Computed values

| Compound | Case | Functional | Energy of substitution [eV] |
|---|---|---|---|
| ilmenite cadmium metastannate | substitutional Br impurity at the O site, 1 in 24 | DFT-r2SCAN | 3.80 |